First-principles data

crystal; space group; case; functional; remark; electron effective mass [m0]
MgSiO3; C2/m, No. 12; (001)-plane biaxial strain: +4.5%, cell clamped out of plane; PBE; -; 0.42
HfSi2O6; C2; +1.6% biaxial strain in the (001) plane; SCAN; -; 0.54
GeHf5N8; I-4, No. 82; -; r²SCAN; -; 0.95
Sr2HfTiO6; P4/mmm, No. 123; under 3 GPa pressure; optB88-vdW; doubtful; 0.66
Sr2BN2I; R-3m; -; BLYP; -; 0.38
anatase-type ZrO2; -; -; LDA; -; 0.59
MgCdZn2O4; Pm, No. 6; -; r²SCAN+D3(BJ); -; 0.22
YAlN2; P-4m2, No. 115; -; PBEsol; -; 0.29
Zn4SnGeSi2N8; P1; -; PBEsol; -; 0.23
ordered MoS1.5Se0.5; -; two-dimensional crystal, uniaxially strained by +1.5% along a shortest lattice vector, transverse dimensions unchanged; PBE; -; 0.46
MgZn5O6; P3m1, No. 156; biaxially strained by -2% in the (0001) plane; PBE; -; 0.21
LaLuAl2O6; I-42m, No. 121; (100)-plane biaxial strain: +2.4%, cell clamped out of plane; PBEsol; -; 0.75
In4BP5; Cm; -; PBE; doubtful: the gap is so narrow that the bands may be inverted; 0.30
ordered Sc0.5Al0.5N; P4/mmm, No. 123; biaxially strained by +3% in the (100) plane; PBE; -; 0.25
CdVAsO6; P-1, No. 2; -; PBE+U; -; 2.18
YScAl2N4; Pmm2, No. 25; uniaxial strain ε = -4.5% along [100]; r²SCAN+rVV10; -; 0.36